Simulation summary

Formula & Symmetry & System & Functional & D(E) averaged from about 0.4 eV below to about 0.4 eV above E$_F$ [states/eV per atom] \\
\hline
ZrPtSe$_4$ (zirconium platinum selenide) & P$\bar{3}$m1, no. 164 & $\mathrm{In_{Pt}}$ defect, 1 of 4 replaced & DFT-LDA & 0.320 \\